Calculated properties

AsPdRu (F$\bar{4}$3m, cubic), neutral Pd vacancy defect, calculated in a cell of 48 atoms by HSE03 -> density of states within about 0.4 eV of the Fermi level 0.442 states/eV per atom
L12 AgPt$_{3}$, Ir substitutional on Pt, substituted fraction x = 1/24 by BEEF-vdW -> density of states within about 0.4 eV of the Fermi level 0.873 states/eV per atom
AsLa$_{2}$Te (Pmmn, orthorhombic) by r2SCAN+D4 -> density of states within about 0.4 eV of the Fermi level 0.427 states/eV per atom
Bi$_{5}$PtSr$_{8}$ (I$\bar{4}$, tetragonal) by HISS -> density of states within about 0.4 eV of the Fermi level 0.471 states/eV per atom
GaGeIn$_{2}$Zn$_{2}$ (P1, triclinic) by SOGGA11 -> density of states within about 0.4 eV of the Fermi level 0.375 states/eV per atom
α-Sn, substitutional Nb, substituted fraction x = 1/32 by r2SCAN+SOC -> density of states within about 0.4 eV of the Fermi level 0.232 states/eV per atom
NbS$_{8}$Sn$_{3}$ (P3m1, trigonal), Sb substitutional on S (site 3 of 8), substituted fraction x = 1/24 by LDA -> density of states within about 0.4 eV of the Fermi level 0.306 states/eV per atom
ordered Pt$_{3}$Ge$_{1.5}$Si$_{0.5}$ (C2/m, monoclinic), Au substitutional on Pt (next to 3 Ge, 5 Pt and 2 Si), substituted fraction x = 1/18 by PBEsol -> density of states within about 0.4 eV of the Fermi level 0.340 states/eV per atom